Calculated properties

| crystal | case | theory | remark | result |
|---|---|---|---|---|
| SiClF2 adsorbed on Si-terminated C54-TiSi2(111) | - | rev-vdW-DF2 | - | net Bader charge on the adsorbate -0.49 e; work function change on adsorption (one adsorbate per 1.36 nm²) 0.67 eV; highest harmonic wavenumber of the adsorbate 810 cm-1 |
| AlClI adsorbed on the Al-terminated Al3Ti(110) surface | - | rev-vdW-DF2 | - | net Bader charge on the adsorbate -0.73 e; work function change on adsorption (one adsorbate per 1.4 nm²) 0.20 eV; highest harmonic wavenumber of the adsorbate 377 cm-1 |
| Hf(OEt)4 adsorbed on Si0.5Ge0.5(100)-(2×1), with one H on each dimer atom | coverage 0.41 per nm², intact | r2SCAN+rVV10 | one random arrangement of the alloy; at best metastable, as a reacted form is lower in r2SCAN+rVV10 | net Bader charge on the adsorbate -0.04 e; vacuum level shift on adsorption -0.26 eV |
| SiCl4 on the unpassivated (111) face of bixbyite-phase Y2O3 | coverage 0.52 per nm², intact | r2SCAN+rVV10 | at best metastable, as a reacted form is lower in r2SCAN+rVV10 | net Bader charge on the adsorbate -0.02 e; vacuum level shift on adsorption -0.32 eV |
| XeF2 adsorbate on the clean (111) surface of platinum | coverage 0.94 per nm², intact | r2SCAN+rVV10 | a lower site may have been missed; at best metastable, as a reacted form is lower in r2SCAN+rVV10 | net Bader charge on the adsorbate -0.05 e; work function change on adsorption -0.24 eV |
| CCH2CH2C/Ru(0001) | - | rev-vdW-DF2 | - | net Bader charge on the adsorbate -0.80 e; work function change on adsorption (one adsorbate per 1.02 nm²) -0.55 eV; highest harmonic wavenumber of the adsorbate 2962 cm-1 |
| atomic Si adsorbed on Si-terminated Mo5Si3(110) | - | rev-vdW-DF2 | - | net Bader charge on the adsorbate 0.04 e; work function change on adsorption (one adsorbate per 1.01 nm²) -0.03 eV; highest harmonic wavenumber of the adsorbate 249 cm-1 |
| MoN(CO)2/Mo(110) | - | rev-vdW-DF2 | - | net Bader charge on the adsorbate -2.57 e; work function change on adsorption (one adsorbate per 1.12 nm²) 0.08 eV; highest harmonic wavenumber of the adsorbate 1209 cm-1 |
| Hf(NMe2)4 adsorbed on bare Ti(0001) | coverage 0.84 per nm², intact | r2SCAN+rVV10 | may include a change of the slab's magnetic state; the slab's magnetism is unchecked; the slab's magnetism is probably much exaggerated; at best metastable, as a reacted form is lower in r2SCAN+rVV10; some Bader basins are ill defined | net Bader charge on the adsorbate -0.80 e |
| OH(ads) on IrSi(011) (b < a < c setting) with outermost Si layer | - | rev-vdW-DF2 | - | net Bader charge on the adsorbate -0.80 e; work function change on adsorption (one adsorbate per 1.57 nm²) 0.00 eV; highest harmonic wavenumber of the adsorbate 3695 cm-1 |
| Al(Me-amd)Cl adsorbed on Al/Rh-terminated RhAl(110) | Me-amd: N,N'-dimethylacetamidinate | rev-vdW-DF2 | - | net Bader charge on the adsorbate 0.44 e; work function change on adsorption (one adsorbate per 1.01 nm²) -0.82 eV; highest harmonic wavenumber of the adsorbate 3039 cm-1 |
| SiN adsorbed on the Si-terminated CoSi2(111) surface | - | rev-vdW-DF2 | - | net Bader charge on the adsorbate -0.92 e; work function change on adsorption (one adsorbate per 1.12 nm²) -0.08 eV; highest harmonic wavenumber of the adsorbate 1010 cm-1 |
| adsorbed SiF3 on the Mo–Si-terminated t-MoSi2(110) surface (t = tetragonal) | - | rev-vdW-DF2 | - | net Bader charge on the adsorbate -0.40 e; work function change on adsorption (one adsorbate per 1.25 nm²) 0.93 eV; highest harmonic wavenumber of the adsorbate 821 cm-1 |
| HNEt2 adsorbed on bare Rh(111) | coverage 1.01 per nm², intact | r2SCAN+rVV10 | - | net Bader charge on the adsorbate 0.16 e; work function change on adsorption -1.34 eV |
| Al(CH3)3 adsorbed on Al/Ni-terminated NiAl(110) precovered with 4.3 CO per nm² | 0.94 nm² cell | rev-vdW-DF2 | - | net Bader charge on the adsorbate -0.07 e; work function change on adsorption -0.16 eV; highest harmonic wavenumber of the adsorbate 3008 cm-1 |
| atomic H adsorbed on Al/Ir-terminated IrAl(110) precovered with 3.9 Al per nm² | 1.02 nm² cell | rev-vdW-DF2 | - | net Bader charge on the adsorbate -0.71 e; work function change on adsorption 0.16 eV; highest harmonic wavenumber of the adsorbate 1794 cm-1 |
| iPr-amd adsorbed on Ni/Si-terminated NiSi(010) (axes b < a < c) | iPr-amd: N,N'-diisopropylacetamidinate | rev-vdW-DF2 | - | net Bader charge on the adsorbate -0.91 e; work function change on adsorption (one adsorbate per 1.73 nm²) -1.09 eV; highest harmonic wavenumber of the adsorbate 3129 cm-1 |
| SiMe3(NEt2) adsorbed on amorphous Si3N4 with 4.3 NH2 and 4.3 NH per nm² | coverage 0.86 per nm², intact | r2SCAN+rVV10 | one small patch, and a learned potential made the glass; the surface is metastable, as it has a lower form | net Bader charge on the adsorbate 0.00 e; vacuum level shift on adsorption -0.09 eV |
| SiH2I2 adsorbed on Si-terminated PtSi(011) (axes b < a < c) precovered with 3.8 CH2CHCH2 per nm² | 1.58 nm² cell | rev-vdW-DF2 | - | net Bader charge on the adsorbate 0.02 e; work function change on adsorption -0.04 eV; highest harmonic wavenumber of the adsorbate 2183 cm-1 |
| AlH(acac) on Cu(111) | acac: acetylacetonate | rev-vdW-DF2 | - | net Bader charge on the adsorbate 0.59 e; work function change on adsorption (one adsorbate per 0.9 nm²) -1.31 eV; highest harmonic wavenumber of the adsorbate 3118 cm-1 |
| Ir adatom on C/Ir(111) at a precoverage of 3.9 C per nm² | 1.03 nm² cell | rev-vdW-DF2 | the search may have missed a lower arrangement of the layer | net Bader charge on the adsorbate 0.16 e; work function change on adsorption -0.58 eV; highest harmonic wavenumber of the adsorbate 198 cm-1 |
| BuNH2 adsorbed on TiN(111), with a full layer of NH in the places of the next N | coverage 1.08 per nm², intact | r2SCAN+rVV10 | an idealized termination | net Bader charge on the adsorbate -0.01 e; work function change on adsorption 0.05 eV |
| HCl adsorbed on zinc-blende ZnS(110), with one H2S for each top Zn, a third of them split into SH and H | coverage 0.82 per nm², intact | r2SCAN+rVV10 | the surface is metastable, as it has a lower form; at best metastable, as a reacted form is lower in r2SCAN+rVV10 | net Bader charge on the adsorbate -0.11 e; vacuum level shift on adsorption 0.21 eV |
| Pt(MeCp)Me3 adsorbed on Si(100)-(2×1), with one H on each dimer atom | coverage 0.85 per nm², intact | r2SCAN+rVV10 | - | net Bader charge on the adsorbate -0.01 e; vacuum level shift on adsorption -0.17 eV |